Calculated properties

formula & symmetry & case & functional & result \\
\hline
ordered SnSe1.5S0.5 & Pm & 300 K & r2SCAN+rVV10 & lattice thermal conductivity κL in the a direction 1.4 W m⁻¹ K⁻¹; phonon thermal conductivity along b 9.4 W m⁻¹ K⁻¹; c-axis lattice thermal conductivity 9.3 W m⁻¹ K⁻¹ \\
Co3TeO8 & R-3m & - & r2SCAN+U+rVV10 & average self-force constant of Co 498 N/m; average self-force constant of Te 649 N/m; average self-force constant of O 256 N/m \\
PbPo & Fm-3m & - & r2SCAN+rVV10 and r2SCAN & Fröhlich α (electrons) 0.301; electron polaron binding energy Ep 3.5 meV; e⁻ polaron eff. mass 0.10 m_0; Fröhlich electron-phonon coupling parameter for holes 0.322; Eb (hole polaron) 3.7 meV; effective mass of the hole polaron 0.11 m_0 \\
C8H20BNaO4 & P2_12_12 & - & r2SCAN+rVV10 and r2SCAN & single-crystal elastic constant C11 10.5 GPa; single-crystal elastic constant C12 7.6 GPa; single-crystal elastic constant C13 5.5 GPa; single-crystal elastic constant C22 14.5 GPa; single-crystal elastic constant C23 5.7 GPa; single-crystal elastic constant C33 37.4 GPa \\